DFT results

Q: What does TPSS give for Mo2N (R-3m)?
A: The formation energy is -0.26 eV per atom.
Measurements on Mo2N (phase not stated) find a formation enthalpy of -19.5 kcal/mol, or -0.2819 eV/atom (298 K).

Q: What does DFT (r2SCAN) give for CdTl$_4$P$_4$S (R3m) (1.5 GPa)?
A: The lowest optical phonon at the zone centre (negative if imaginary) is 24.70 cm⁻¹.

Q: What does vdW-DF3-opt1 give for Cs4Sr4AsPBi2 (I4mm)?
A: The electron effective mass is 0.19 electron masses.

Q: What does DFT (r2SCAN) give for InGa$_4$BAs$_6$ (P3m1) (keeping the InGa$_4$BP$_6$ lattice)?
A: The mean distance to the nearest neighbour is 2.291 Å and the mean distance from the As site to its first shell of neighbours is 2.343 Å.

Task: estimate the PBEsol+SOC result for Co$_4$FeRu$_3$ (Im-3m).
Answer: density of states within about 0.2 eV of the Fermi level 1.655 states/eV per atom, largest spin moment on one atom 3.003 μB and largest orbital moment on one atom, in size 0.083 μB

Q: What does DFT-PBEsol give for CaWSe$_4$ (I4$_1$/a)?
A: The hole mass (harmonic mean over directions) is 0.871 m_e, the shear modulus (Hill average) is 9.85 GPa, the Young's modulus (Hill average) is 27.13 GPa, the elastic constant C11 is 62.52 GPa and the elastic constant C12 is 30.82 GPa.

Task: estimate the TASK result for CuAl$_3$P$_2$Se$_2$ (P-4m2) (+2% (001) biaxial strain).
Answer: calculated smallest direct gap 1.484 eV

Q: What does DFT (r2SCAN) give for YRhCuSi$_2$ (I-4m2)?
A: The volume is 16.0 Å³ per atom.